Relaxed structures from a DFT study of these cases:
- a 2-atom Re cluster on bare wurtzite ZnO(10-10)
- a single Re adatom on bare wurtzite ZnO(10-10)
- a 3-atom Re cluster on bare wurtzite ZnO(10-10)
- a 4-atom Re cluster on bare wurtzite ZnO(10-10)
- a 5-atom Re cluster on bare wurtzite ZnO(10-10)
- a 6-atom Re cluster on bare wurtzite ZnO(10-10)

They can include metastable forms and reference structures, such as a clean host or a free molecule. Learned potentials proposed many of the starting structures, and made any amorphous part.

A slab (O64Re5Zn64, net moment 1 μB), relaxed in PBEsol with the first 64 atoms held:
133
Lattice="12.9027 0 0 0 10.3924 0 0 0 27.8" pbc="T T F"
O 1.607 1.972 2
O 4.833 1.972 2
O 8.059 1.972 2
O 11.284 1.972 2
O 1.607 7.168 2
O 4.833 7.168 2
O 8.059 7.168 2
O 11.284 7.168 2
Zn 1.607 0.163 2.344
Zn 4.833 0.163 2.344
Zn 8.059 0.163 2.344
Zn 11.284 0.163 2.344
Zn 1.607 5.359 2.344
Zn 4.833 5.359 2.344
Zn 8.059 5.359 2.344
Zn 11.284 5.359 2.344
Zn 3.22 2.578 2.815
Zn 6.446 2.578 2.815
Zn 9.671 2.578 2.815
Zn 12.897 2.578 2.815
Zn 3.22 7.774 2.815
Zn 6.446 7.774 2.815
Zn 9.671 7.774 2.815
Zn 12.897 7.774 2.815
O 3.22 4.541 2.964
O 6.446 4.541 2.964
O 9.671 4.541 2.964
O 12.897 4.541 2.964
O 3.22 9.737 2.964
O 6.446 9.737 2.964
O 9.671 9.737 2.964
O 12.897 9.737 2.964
O 3.22 1.941 4.765
O 6.446 1.941 4.765
O 9.671 1.941 4.765
O 12.897 1.941 4.765
O 3.22 7.137 4.765
O 6.446 7.137 4.765
O 9.671 7.137 4.765
O 12.897 7.137 4.765
Zn 3.22 5.179 4.878
Zn 6.446 5.179 4.878
Zn 9.671 5.179 4.878
Zn 12.897 5.179 4.878
Zn 3.22 10.376 4.878
Zn 6.446 10.376 4.878
Zn 9.671 10.376 4.878
Zn 12.897 10.376 4.878
Zn 1.607 2.556 5.675
Zn 4.833 2.556 5.675
Zn 8.059 2.556 5.675
Zn 11.284 2.556 5.675
Zn 1.607 7.752 5.675
Zn 4.833 7.752 5.675
Zn 8.059 7.752 5.675
Zn 11.284 7.752 5.675
O 1.607 4.53 5.758
O 4.833 4.53 5.758
O 8.059 4.53 5.758
O 11.284 4.53 5.758
O 1.607 9.726 5.758
O 4.833 9.726 5.758
O 8.059 9.726 5.758
O 11.284 9.726 5.758
O 1.631 7.105 7.549
O 4.809 7.105 7.549
O 8.03 7.105 7.523
O 11.313 7.106 7.523
O 1.6 1.924 7.587
O 4.839 1.924 7.587
O 8.071 1.96 7.593
O 11.272 1.959 7.593
Zn 1.609 5.132 7.643
Zn 4.831 5.132 7.643
Zn 8.078 5.135 7.644
Zn 11.264 5.135 7.644
Zn 1.617 10.339 7.65
Zn 4.822 10.339 7.65
Zn 8.048 10.387 7.624
Zn 11.294 10.387 7.624
Zn 9.671 7.907 8.188
Zn 0.016 7.803 8.364
Zn 6.423 7.803 8.364
Zn 6.447 2.547 8.49
Zn 9.671 2.525 8.541
Zn 12.896 2.547 8.49
Zn 3.22 2.567 8.468
Zn 3.22 7.743 8.471
O 3.22 4.53 8.606
O 6.468 4.513 8.601
O 12.874 4.513 8.601
O 3.22 9.712 8.607
O 6.47 9.759 8.617
O 9.671 9.836 8.634
O 12.872 9.759 8.617
O 9.671 4.498 8.69
O 9.671 7.194 9.97
O 0.094 7.116 10.232
O 6.345 7.116 10.232
O 3.22 1.898 10.394
O 3.22 7.106 10.409
O 6.498 1.93 10.46
O 12.845 1.93 10.46
Zn 0.141 5.176 10.455
Zn 6.298 5.176 10.455
Zn 9.671 5.278 10.48
Zn 6.453 10.345 10.533
Zn 12.889 10.346 10.533
O 9.671 1.943 10.562
Zn 3.22 5.14 10.559
Zn 3.22 10.332 10.555
Zn 9.671 10.335 10.554
Zn 8.054 7.636 10.9
Zn 11.288 7.636 10.9
Zn 1.615 2.708 11.028
Zn 4.824 2.708 11.028
Zn 1.623 7.974 10.996
Zn 4.816 7.974 10.996
Zn 8.052 2.8 11.125
Zn 11.29 2.8 11.125
O 1.621 4.514 11.429
O 4.819 4.515 11.429
O 1.579 9.772 11.415
O 4.861 9.771 11.415
O 7.921 4.649 11.625
O 11.421 4.649 11.625
O 8.07 9.623 11.577
O 11.272 9.623 11.577
Re 8.557 6.087 12.923
Re 10.786 6.087 12.924
Re 8.459 8.528 13.257
Re 10.883 8.529 13.257
Re 9.671 7.458 14.924

A slab (O64Re5Zn64, net moment 1 μB), relaxed in rev-vdW-DF2 with the first 64 atoms held:
133
Lattice="12.9027 0 0 0 10.3924 0 0 0 27.8" pbc="T T F"
O 1.607 1.972 2
O 4.833 1.972 2
O 8.059 1.972 2
O 11.284 1.972 2
O 1.607 7.168 2
O 4.833 7.168 2
O 8.059 7.168 2
O 11.284 7.168 2
Zn 1.607 0.163 2.344
Zn 4.833 0.163 2.344
Zn 8.059 0.163 2.344
Zn 11.284 0.163 2.344
Zn 1.607 5.359 2.344
Zn 4.833 5.359 2.344
Zn 8.059 5.359 2.344
Zn 11.284 5.359 2.344
Zn 3.22 2.578 2.815
Zn 6.446 2.578 2.815
Zn 9.671 2.578 2.815
Zn 12.897 2.578 2.815
Zn 3.22 7.774 2.815
Zn 6.446 7.774 2.815
Zn 9.671 7.774 2.815
Zn 12.897 7.774 2.815
O 3.22 4.541 2.964
O 6.446 4.541 2.964
O 9.671 4.541 2.964
O 12.897 4.541 2.964
O 3.22 9.737 2.964
O 6.446 9.737 2.964
O 9.671 9.737 2.964
O 12.897 9.737 2.964
O 3.22 1.941 4.765
O 6.446 1.941 4.765
O 9.671 1.941 4.765
O 12.897 1.941 4.765
O 3.22 7.137 4.765
O 6.446 7.137 4.765
O 9.671 7.137 4.765
O 12.897 7.137 4.765
Zn 3.22 5.179 4.878
Zn 6.446 5.179 4.878
Zn 9.671 5.179 4.878
Zn 12.897 5.179 4.878
Zn 3.22 10.376 4.878
Zn 6.446 10.376 4.878
Zn 9.671 10.376 4.878
Zn 12.897 10.376 4.878
Zn 1.607 2.556 5.675
Zn 4.833 2.556 5.675
Zn 8.059 2.556 5.675
Zn 11.284 2.556 5.675
Zn 1.607 7.752 5.675
Zn 4.833 7.752 5.675
Zn 8.059 7.752 5.675
Zn 11.284 7.752 5.675
O 1.607 4.53 5.758
O 4.833 4.53 5.758
O 8.059 4.53 5.758
O 11.284 4.53 5.758
O 1.607 9.726 5.758
O 4.833 9.726 5.758
O 8.059 9.726 5.758
O 11.284 9.726 5.758
O 8.03 7.108 7.543
O 11.313 7.107 7.543
O 1.601 1.928 7.609
O 4.839 1.927 7.609
O 8.07 1.959 7.611
O 11.273 1.959 7.611
O 1.633 7.108 7.57
O 4.808 7.108 7.57
Zn 1.611 5.122 7.67
Zn 4.83 5.122 7.67
Zn 8.074 5.125 7.668
Zn 11.269 5.125 7.668
Zn 1.619 10.332 7.678
Zn 4.821 10.332 7.678
Zn 8.047 10.377 7.651
Zn 11.296 10.377 7.651
Zn 9.672 7.884 8.263
Zn 0.018 7.787 8.427
Zn 6.422 7.787 8.426
Zn 3.22 2.555 8.534
Zn 3.22 7.727 8.539
Zn 6.449 2.532 8.553
Zn 9.671 2.507 8.599
Zn 12.894 2.532 8.553
O 3.22 4.532 8.668
O 6.467 4.512 8.655
O 9.671 4.493 8.719
O 12.876 4.512 8.655
O 3.22 9.711 8.667
O 6.469 9.758 8.673
O 9.671 9.829 8.687
O 12.873 9.758 8.674
O 9.672 7.174 10.066
O 0.089 7.111 10.309
O 6.351 7.111 10.308
O 3.22 1.899 10.477
O 6.503 1.931 10.536
O 12.839 1.931 10.536
Zn 0.123 5.156 10.532
Zn 6.319 5.155 10.532
Zn 9.671 5.242 10.535
O 3.22 7.104 10.491
O 9.672 1.948 10.627
Zn 3.22 5.125 10.647
Zn 3.22 10.318 10.636
Zn 6.455 10.335 10.612
Zn 9.672 10.333 10.625
Zn 12.888 10.334 10.612
Zn 8.056 7.63 11.019
Zn 11.287 7.631 11.019
Zn 1.612 2.68 11.187
Zn 4.828 2.681 11.187
Zn 1.615 7.938 11.155
Zn 4.826 7.937 11.155
Zn 8.053 2.762 11.309
Zn 11.29 2.763 11.309
O 1.608 4.514 11.54
O 4.833 4.515 11.54
O 1.576 9.761 11.529
O 4.864 9.76 11.529
O 7.971 4.663 11.712
O 11.373 4.663 11.713
O 8.075 9.629 11.68
O 11.268 9.629 11.681
Re 8.551 6.097 13.08
Re 10.787 6.097 13.079
Re 8.45 8.553 13.396
Re 10.894 8.552 13.399
Re 9.67 7.517 15.094

A slab (O64Re6Zn64, net moment 1.8 μB), relaxed in r2SCAN+rVV10 with the first 64 atoms held:
134
Lattice="12.9027 0 0 0 10.3924 0 0 0 27.8" pbc="T T F"
O 1.607 1.972 2
O 4.833 1.972 2
O 8.059 1.972 2
O 11.284 1.972 2
O 1.607 7.168 2
O 4.833 7.168 2
O 8.059 7.168 2
O 11.284 7.168 2
Zn 1.607 0.163 2.344
Zn 4.833 0.163 2.344
Zn 8.059 0.163 2.344
Zn 11.284 0.163 2.344
Zn 1.607 5.359 2.344
Zn 4.833 5.359 2.344
Zn 8.059 5.359 2.344
Zn 11.284 5.359 2.344
Zn 3.22 2.578 2.815
Zn 6.446 2.578 2.815
Zn 9.671 2.578 2.815
Zn 12.897 2.578 2.815
Zn 3.22 7.774 2.815
Zn 6.446 7.774 2.815
Zn 9.671 7.774 2.815
Zn 12.897 7.774 2.815
O 3.22 4.541 2.964
O 6.446 4.541 2.964
O 9.671 4.541 2.964
O 12.897 4.541 2.964
O 3.22 9.737 2.964
O 6.446 9.737 2.964
O 9.671 9.737 2.964
O 12.897 9.737 2.964
O 3.22 1.941 4.765
O 6.446 1.941 4.765
O 9.671 1.941 4.765
O 12.897 1.941 4.765
O 3.22 7.137 4.765
O 6.446 7.137 4.765
O 9.671 7.137 4.765
O 12.897 7.137 4.765
Zn 3.22 5.179 4.878
Zn 6.446 5.179 4.878
Zn 9.671 5.179 4.878
Zn 12.897 5.179 4.878
Zn 3.22 10.376 4.878
Zn 6.446 10.376 4.878
Zn 9.671 10.376 4.878
Zn 12.897 10.376 4.878
Zn 1.607 2.556 5.675
Zn 4.833 2.556 5.675
Zn 8.059 2.556 5.675
Zn 11.284 2.556 5.675
Zn 1.607 7.752 5.675
Zn 4.833 7.752 5.675
Zn 8.059 7.752 5.675
Zn 11.284 7.752 5.675
O 1.607 4.53 5.758
O 4.833 4.53 5.758
O 8.059 4.53 5.758
O 11.284 4.53 5.758
O 1.607 9.726 5.758
O 4.833 9.726 5.758
O 8.059 9.726 5.758
O 11.284 9.726 5.758
O 8.049 1.94 7.57
O 11.283 1.946 7.551
O 1.601 1.952 7.564
O 4.807 1.954 7.593
Zn 1.62 5.191 7.604
Zn 4.85 5.155 7.638
Zn 8.049 5.167 7.639
Zn 11.258 5.179 7.607
O 4.846 7.136 7.584
O 8.089 7.143 7.593
O 11.272 7.139 7.561
O 1.594 7.158 7.589
Zn 1.64 10.38 7.592
Zn 4.865 10.368 7.625
Zn 8.048 10.353 7.632
Zn 11.261 10.371 7.601
Zn 9.68 2.602 8.438
Zn 12.886 2.625 8.436
Zn 3.224 7.775 8.448
Zn 3.182 2.603 8.488
Zn 6.441 2.577 8.472
O 12.896 4.586 8.526
Zn 6.472 7.775 8.475
Zn 9.708 7.757 8.547
Zn 12.852 7.755 8.494
O 0.011 9.718 8.456
O 3.229 9.743 8.545
O 9.675 9.727 8.538
O 6.448 4.543 8.591
O 3.208 4.569 8.572
O 9.678 4.566 8.583
O 6.447 9.743 8.593
Zn 0.017 0.066 10.219
O 9.652 1.936 10.298
O 12.856 2.006 10.287
Zn 3.359 0.039 10.383
O 6.425 1.94 10.403
O 3.145 1.987 10.41
Zn 12.882 5.197 10.361
O 3.209 7.148 10.4
O 6.476 7.137 10.409
O 12.808 7.16 10.416
Zn 9.588 10.365 10.402
Zn 3.265 5.167 10.458
Zn 6.45 5.161 10.544
Zn 9.609 5.213 10.465
O 9.771 7.168 10.47
Zn 6.465 10.361 10.547
Zn 4.806 2.746 11.027
Zn 8.07 2.731 11.022
Zn 1.551 7.83 11.02
Zn 4.855 7.938 11.011
Zn 8.114 7.915 11.069
O 1.66 9.758 11.231
O 11.333 9.783 11.171
Zn 1.524 2.382 11.431
Zn 11.226 2.361 11.354
O 8.073 4.55 11.366
O 1.594 4.611 11.381
O 4.816 4.567 11.368
O 11.285 4.624 11.38
O 8.079 9.749 11.369
O 4.826 9.756 11.365
Zn 11.293 7.729 11.676
Re 11.801 10.093 13.055
Re 1.126 10.161 13.118
Re 1.046 4.286 13.259
Re 11.716 4.284 13.253
Re 0.512 1.99 13.818
Re 11.136 1.98 13.867

A slab (O64Re6Zn64, net moment 2 μB), relaxed in r2SCAN+rVV10 with the first 64 atoms held:
134
Lattice="12.9027 0 0 0 10.3924 0 0 0 27.8" pbc="T T F"
O 1.607 1.972 2
O 4.833 1.972 2
O 8.059 1.972 2
O 11.284 1.972 2
O 1.607 7.168 2
O 4.833 7.168 2
O 8.059 7.168 2
O 11.284 7.168 2
Zn 1.607 0.163 2.344
Zn 4.833 0.163 2.344
Zn 8.059 0.163 2.344
Zn 11.284 0.163 2.344
Zn 1.607 5.359 2.344
Zn 4.833 5.359 2.344
Zn 8.059 5.359 2.344
Zn 11.284 5.359 2.344
Zn 3.22 2.578 2.815
Zn 6.446 2.578 2.815
Zn 9.671 2.578 2.815
Zn 12.897 2.578 2.815
Zn 3.22 7.774 2.815
Zn 6.446 7.774 2.815
Zn 9.671 7.774 2.815
Zn 12.897 7.774 2.815
O 3.22 4.541 2.964
O 6.446 4.541 2.964
O 9.671 4.541 2.964
O 12.897 4.541 2.964
O 3.22 9.737 2.964
O 6.446 9.737 2.964
O 9.671 9.737 2.964
O 12.897 9.737 2.964
O 3.22 1.941 4.765
O 6.446 1.941 4.765
O 9.671 1.941 4.765
O 12.897 1.941 4.765
O 3.22 7.137 4.765
O 6.446 7.137 4.765
O 9.671 7.137 4.765
O 12.897 7.137 4.765
Zn 3.22 5.179 4.878
Zn 6.446 5.179 4.878
Zn 9.671 5.179 4.878
Zn 12.897 5.179 4.878
Zn 3.22 10.376 4.878
Zn 6.446 10.376 4.878
Zn 9.671 10.376 4.878
Zn 12.897 10.376 4.878
Zn 1.607 2.556 5.675
Zn 4.833 2.556 5.675
Zn 8.059 2.556 5.675
Zn 11.284 2.556 5.675
Zn 1.607 7.752 5.675
Zn 4.833 7.752 5.675
Zn 8.059 7.752 5.675
Zn 11.284 7.752 5.675
O 1.607 4.53 5.758
O 4.833 4.53 5.758
O 8.059 4.53 5.758
O 11.284 4.53 5.758
O 1.607 9.726 5.758
O 4.833 9.726 5.758
O 8.059 9.726 5.758
O 11.284 9.726 5.758
O 8.047 1.939 7.569
O 11.282 1.945 7.55
O 1.601 1.952 7.564
O 4.806 1.955 7.595
Zn 1.622 5.192 7.603
Zn 4.849 5.153 7.639
Zn 8.047 5.167 7.639
Zn 11.256 5.18 7.606
O 4.846 7.135 7.583
O 8.089 7.143 7.593
O 11.271 7.14 7.561
O 1.594 7.159 7.589
Zn 1.639 10.379 7.591
Zn 4.864 10.369 7.625
Zn 8.049 10.351 7.634
Zn 11.26 10.371 7.601
Zn 9.678 2.601 8.437
Zn 12.885 2.624 8.434
Zn 3.226 7.776 8.447
Zn 3.18 2.602 8.491
Zn 6.441 2.576 8.474
O 12.896 4.585 8.518
Zn 6.471 7.775 8.475
Zn 9.707 7.758 8.546
Zn 12.852 7.756 8.493
O 0.01 9.719 8.457
O 3.228 9.744 8.546
O 9.677 9.728 8.543
O 6.447 4.543 8.592
O 3.206 4.568 8.575
O 9.678 4.566 8.581
O 6.446 9.742 8.593
Zn 0.012 0.066 10.219
O 9.653 1.937 10.297
O 12.855 2.006 10.287
Zn 12.881 5.203 10.348
Zn 3.357 0.04 10.384
O 6.426 1.941 10.407
O 3.139 1.988 10.416
O 3.21 7.147 10.398
O 6.476 7.135 10.409
O 12.806 7.164 10.415
Zn 9.592 10.368 10.409
Zn 3.265 5.167 10.459
Zn 6.449 5.159 10.545
Zn 9.612 5.21 10.464
O 9.771 7.165 10.469
Zn 6.465 10.361 10.546
Zn 4.804 2.744 11.026
Zn 8.073 2.729 11.029
Zn 1.553 7.826 11.021
Zn 4.856 7.94 11.011
Zn 8.114 7.913 11.067
O 1.656 9.759 11.23
O 11.337 9.787 11.186
Zn 11.224 2.376 11.35
Zn 1.515 2.379 11.438
O 1.584 4.614 11.381
O 4.814 4.565 11.371
O 8.074 4.551 11.366
O 11.296 4.618 11.368
O 8.08 9.746 11.367
O 4.825 9.759 11.366
Zn 11.288 7.726 11.673
Re 11.81 10.082 13.071
Re 1.137 10.17 13.111
Re 11.734 4.294 13.242
Re 1.064 4.302 13.252
Re 0.527 2 13.834
Re 11.162 1.964 13.857

A slab (O64Re6Zn64, net moment 2 μB), relaxed in r2SCAN+rVV10 with the first 64 atoms held:
134
Lattice="12.9027 0 0 0 10.3924 0 0 0 27.8" pbc="T T F"
O 1.607 1.972 2
O 4.833 1.972 2
O 8.059 1.972 2
O 11.284 1.972 2
O 1.607 7.168 2
O 4.833 7.168 2
O 8.059 7.168 2
O 11.284 7.168 2
Zn 1.607 0.163 2.344
Zn 4.833 0.163 2.344
Zn 8.059 0.163 2.344
Zn 11.284 0.163 2.344
Zn 1.607 5.359 2.344
Zn 4.833 5.359 2.344
Zn 8.059 5.359 2.344
Zn 11.284 5.359 2.344
Zn 3.22 2.578 2.815
Zn 6.446 2.578 2.815
Zn 9.671 2.578 2.815
Zn 12.897 2.578 2.815
Zn 3.22 7.774 2.815
Zn 6.446 7.774 2.815
Zn 9.671 7.774 2.815
Zn 12.897 7.774 2.815
O 3.22 4.541 2.964
O 6.446 4.541 2.964
O 9.671 4.541 2.964
O 12.897 4.541 2.964
O 3.22 9.737 2.964
O 6.446 9.737 2.964
O 9.671 9.737 2.964
O 12.897 9.737 2.964
O 3.22 1.941 4.765
O 6.446 1.941 4.765
O 9.671 1.941 4.765
O 12.897 1.941 4.765
O 3.22 7.137 4.765
O 6.446 7.137 4.765
O 9.671 7.137 4.765
O 12.897 7.137 4.765
Zn 3.22 5.179 4.878
Zn 6.446 5.179 4.878
Zn 9.671 5.179 4.878
Zn 12.897 5.179 4.878
Zn 3.22 10.376 4.878
Zn 6.446 10.376 4.878
Zn 9.671 10.376 4.878
Zn 12.897 10.376 4.878
Zn 1.607 2.556 5.675
Zn 4.833 2.556 5.675
Zn 8.059 2.556 5.675
Zn 11.284 2.556 5.675
Zn 1.607 7.752 5.675
Zn 4.833 7.752 5.675
Zn 8.059 7.752 5.675
Zn 11.284 7.752 5.675
O 1.607 4.53 5.758
O 4.833 4.53 5.758
O 8.059 4.53 5.758
O 11.284 4.53 5.758
O 1.607 9.726 5.758
O 4.833 9.726 5.758
O 8.059 9.726 5.758
O 11.284 9.726 5.758
O 1.631 7.112 7.523
O 4.859 7.107 7.544
O 8.037 7.109 7.544
O 11.261 7.112 7.521
O 1.6 1.949 7.582
O 4.826 1.928 7.584
O 8.064 1.928 7.582
O 11.294 1.953 7.583
Zn 1.602 5.142 7.632
Zn 4.83 5.134 7.646
Zn 8.057 5.136 7.641
Zn 11.299 5.143 7.633
Zn 4.841 10.343 7.647
Zn 8.047 10.344 7.646
Zn 1.615 10.379 7.623
Zn 11.275 10.382 7.622
Zn 12.897 7.887 8.231
Zn 3.243 7.806 8.356
Zn 9.652 7.811 8.355
Zn 3.215 2.546 8.486
Zn 9.675 2.547 8.481
Zn 12.9 2.512 8.523
Zn 6.445 2.574 8.461
Zn 6.449 7.74 8.47
O -0.001 4.484 8.619
O 3.196 4.512 8.598
O 6.446 4.535 8.597
O 9.695 4.513 8.583
O 6.445 9.711 8.588
O 3.198 9.762 8.605
O 9.693 9.767 8.605
O 12.894 9.825 8.626
O 12.897 7.164 10.012
O 3.325 7.108 10.207
O 9.578 7.128 10.208
O 3.155 1.944 10.449
O 6.447 1.912 10.383
O 9.724 1.942 10.443
Zn 0.021 5.24 10.406
Zn 9.56 5.187 10.435
O 6.45 7.113 10.402
O 0.002 1.951 10.528
Zn 3.32 5.17 10.468
Zn 0.006 10.34 10.541
Zn 6.444 10.34 10.529
Zn 3.206 10.355 10.527
Zn 9.664 10.356 10.522
Zn 6.444 5.146 10.551
Zn 1.64 7.606 10.935
Zn 11.269 7.619 10.949
Zn 4.834 2.695 11.031
Zn 8.053 2.706 11.036
Zn 4.843 7.961 10.994
Zn 8.055 7.953 11.02
Zn 1.608 2.813 11.148
Zn 11.283 2.775 11.141
O 4.834 4.512 11.394
O 8.066 4.525 11.388
O 4.809 9.767 11.374
O 8.073 9.765 11.38
O 11.253 4.667 11.511
O 1.614 9.647 11.528
O 1.643 4.691 11.575
O 11.264 9.677 11.552
Re 11.687 6.045 12.972
Re 1.041 6.112 13.046
Re 1.093 8.556 13.191
Re 11.698 8.655 13.226
Re 10.942 7.225 14.943
Re 0.342 7.377 15.193

A slab (O64Re6Zn64), relaxed in r2SCAN+rVV10 with the first 64 atoms held:
134
Lattice="12.9027 0 0 0 10.3924 0 0 0 27.8" pbc="T T F"
O 1.607 1.972 2
O 4.833 1.972 2
O 8.059 1.972 2
O 11.284 1.972 2
O 1.607 7.168 2
O 4.833 7.168 2
O 8.059 7.168 2
O 11.284 7.168 2
Zn 1.607 0.163 2.344
Zn 4.833 0.163 2.344
Zn 8.059 0.163 2.344
Zn 11.284 0.163 2.344
Zn 1.607 5.359 2.344
Zn 4.833 5.359 2.344
Zn 8.059 5.359 2.344
Zn 11.284 5.359 2.344
Zn 3.22 2.578 2.815
Zn 6.446 2.578 2.815
Zn 9.671 2.578 2.815
Zn 12.897 2.578 2.815
Zn 3.22 7.774 2.815
Zn 6.446 7.774 2.815
Zn 9.671 7.774 2.815
Zn 12.897 7.774 2.815
O 3.22 4.541 2.964
O 6.446 4.541 2.964
O 9.671 4.541 2.964
O 12.897 4.541 2.964
O 3.22 9.737 2.964
O 6.446 9.737 2.964
O 9.671 9.737 2.964
O 12.897 9.737 2.964
O 3.22 1.941 4.765
O 6.446 1.941 4.765
O 9.671 1.941 4.765
O 12.897 1.941 4.765
O 3.22 7.137 4.765
O 6.446 7.137 4.765
O 9.671 7.137 4.765
O 12.897 7.137 4.765
Zn 3.22 5.179 4.878
Zn 6.446 5.179 4.878
Zn 9.671 5.179 4.878
Zn 12.897 5.179 4.878
Zn 3.22 10.376 4.878
Zn 6.446 10.376 4.878
Zn 9.671 10.376 4.878
Zn 12.897 10.376 4.878
Zn 1.607 2.556 5.675
Zn 4.833 2.556 5.675
Zn 8.059 2.556 5.675
Zn 11.284 2.556 5.675
Zn 1.607 7.752 5.675
Zn 4.833 7.752 5.675
Zn 8.059 7.752 5.675
Zn 11.284 7.752 5.675
O 1.607 4.53 5.758
O 4.833 4.53 5.758
O 8.059 4.53 5.758
O 11.284 4.53 5.758
O 1.607 9.726 5.758
O 4.833 9.726 5.758
O 8.059 9.726 5.758
O 11.284 9.726 5.758
O 1.65 1.902 7.525
O 8.049 1.91 7.509
O 11.295 1.9 7.498
O 4.851 1.93 7.561
Zn 4.793 5.166 7.629
Zn 8.036 5.209 7.623
Zn 11.273 5.194 7.611
O 1.576 7.13 7.587
O 4.847 7.143 7.58
O 11.256 7.143 7.573
O 8.096 7.165 7.594
Zn 8.078 10.337 7.625
Zn 11.308 10.326 7.621
Zn 1.589 5.159 7.651
Zn 1.595 10.317 7.671
Zn 4.859 10.345 7.666
Zn 0.009 2.578 8.329
Zn 9.67 2.643 8.286
Zn 6.481 2.566 8.447
Zn 3.235 2.562 8.453
O 6.437 4.54 8.516
Zn 3.208 7.75 8.473
Zn 12.846 7.715 8.544
Zn 6.477 7.801 8.482
O 3.235 9.71 8.547
O 9.691 9.655 8.524
O 3.196 4.535 8.572
O 12.847 4.535 8.563
O 9.654 4.598 8.573
O 12.87 9.679 8.588
O 6.498 9.763 8.612
Zn 9.694 7.676 8.65
O 0.101 1.866 10.126
O 9.717 1.99 10.063
Zn 9.755 0.003 10.274
O 6.497 1.986 10.322
O 3.248 1.901 10.356
Zn 6.228 5.169 10.363
O 12.828 7.012 10.42
O 3.201 7.133 10.414
O 6.432 7.145 10.353
Zn 9.827 4.936 10.484
Zn 12.808 5.031 10.505
Zn 3.131 5.154 10.545
O 9.776 6.992 10.526
Zn 3.224 10.327 10.498
Zn 12.766 10.327 10.496
Zn 6.635 10.362 10.545
Zn 11.366 2.361 11.044
Zn 1.605 2.659 10.961
Zn 4.868 2.685 10.991
Zn 1.52 7.894 11.01
Zn 4.836 7.987 10.986
O 1.548 9.732 11.229
Zn 8.166 2.056 11.317
O 1.516 4.472 11.324
O 4.752 4.505 11.332
O 4.93 9.814 11.252
O 7.86 5.088 11.47
Zn 8.057 7.229 11.455
Zn 11.334 7.276 11.712
Re 8.633 10.049 12.547
Re 11.017 10.186 12.572
Re 10.966 4.231 12.777
Re 8.666 4.148 12.922
O 7.829 8.466 12.927
O 11.795 5.787 13.01
O 11.803 8.649 12.999
Re 9.273 1.855 13.606
Re 11.591 1.91 13.583

A slab (O64Re6Zn64), relaxed in PBEsol with the first 64 atoms held:
134
Lattice="12.9027 0 0 0 10.3924 0 0 0 27.8" pbc="T T F"
O 1.607 1.972 2
O 4.833 1.972 2
O 8.059 1.972 2
O 11.284 1.972 2
O 1.607 7.168 2
O 4.833 7.168 2
O 8.059 7.168 2
O 11.284 7.168 2
Zn 1.607 0.163 2.344
Zn 4.833 0.163 2.344
Zn 8.059 0.163 2.344
Zn 11.284 0.163 2.344
Zn 1.607 5.359 2.344
Zn 4.833 5.359 2.344
Zn 8.059 5.359 2.344
Zn 11.284 5.359 2.344
Zn 3.22 2.578 2.815
Zn 6.446 2.578 2.815
Zn 9.671 2.578 2.815
Zn 12.897 2.578 2.815
Zn 3.22 7.774 2.815
Zn 6.446 7.774 2.815
Zn 9.671 7.774 2.815
Zn 12.897 7.774 2.815
O 3.22 4.541 2.964
O 6.446 4.541 2.964
O 9.671 4.541 2.964
O 12.897 4.541 2.964
O 3.22 9.737 2.964
O 6.446 9.737 2.964
O 9.671 9.737 2.964
O 12.897 9.737 2.964
O 3.22 1.941 4.765
O 6.446 1.941 4.765
O 9.671 1.941 4.765
O 12.897 1.941 4.765
O 3.22 7.137 4.765
O 6.446 7.137 4.765
O 9.671 7.137 4.765
O 12.897 7.137 4.765
Zn 3.22 5.179 4.878
Zn 6.446 5.179 4.878
Zn 9.671 5.179 4.878
Zn 12.897 5.179 4.878
Zn 3.22 10.376 4.878
Zn 6.446 10.376 4.878
Zn 9.671 10.376 4.878
Zn 12.897 10.376 4.878
Zn 1.607 2.556 5.675
Zn 4.833 2.556 5.675
Zn 8.059 2.556 5.675
Zn 11.284 2.556 5.675
Zn 1.607 7.752 5.675
Zn 4.833 7.752 5.675
Zn 8.059 7.752 5.675
Zn 11.284 7.752 5.675
O 1.607 4.53 5.758
O 4.833 4.53 5.758
O 8.059 4.53 5.758
O 11.284 4.53 5.758
O 1.607 9.726 5.758
O 4.833 9.726 5.758
O 8.059 9.726 5.758
O 11.284 9.726 5.758
O 1.623 1.899 7.503
O 4.835 1.904 7.54
O 8.044 1.905 7.54
O 11.265 1.906 7.505
Zn 1.645 5.226 7.6
Zn 11.253 5.231 7.601
O 4.799 7.131 7.599
O 8.095 7.135 7.596
O 1.578 7.175 7.595
O 11.333 7.181 7.6
Zn 1.622 10.321 7.628
Zn 11.272 10.329 7.625
Zn 4.83 5.154 7.669
Zn 8.059 5.159 7.663
Zn 4.8 10.316 7.679
Zn 8.075 10.317 7.671
Zn 0 2.665 8.246
Zn 6.436 2.539 8.447
Zn 3.209 2.582 8.395
Zn 9.669 2.597 8.363
O 12.893 4.625 8.491
Zn 6.444 7.75 8.473
O 12.889 9.677 8.532
O 3.184 4.544 8.579
O 6.451 4.513 8.571
O 9.71 4.554 8.587
Zn 3.173 7.731 8.583
Zn 9.725 7.736 8.554
O 3.176 9.701 8.617
O 6.443 9.71 8.551
O 9.709 9.708 8.614
Zn 0.013 7.7 8.688
O 12.897 2.043 10.038
O 3.284 1.898 10.222
O 9.607 1.932 10.204
Zn 0.024 0.081 10.25
O 6.444 1.875 10.367
Zn 0.081 4.994 10.374
O 9.785 7.045 10.442
O 6.462 7.12 10.41
Zn 9.797 5.047 10.548
Zn 6.443 5.151 10.54
O 3.119 7.041 10.468
Zn 6.42 10.289 10.523
Zn 9.763 10.378 10.51
Zn 3.052 5.024 10.554
O 0.051 7.081 10.593
Zn 3.043 10.334 10.551
Zn 4.832 2.732 10.927
Zn 8.041 2.736 10.925
Zn 11.279 2.447 11.048
Zn 4.771 7.869 10.98
Zn 8.143 7.889 10.977
Zn 1.663 2.344 11.18
O 4.736 9.705 11.239
O 8.117 9.724 11.249
O 4.775 4.541 11.28
O 8.113 4.539 11.316
Zn 11.326 7.392 11.65
Zn 1.673 7.427 11.785
Re 1.126 10.322 12.531
Re 11.648 0.093 12.561
Re 1.164 4.473 12.593
Re 11.693 4.394 12.69
O 10.883 8.902 12.81
O 10.98 5.985 13.043
O 2.095 5.896 13.111
O 1.937 8.847 13.138
Re 0.555 2.163 13.468
Re 11.151 2.206 13.679
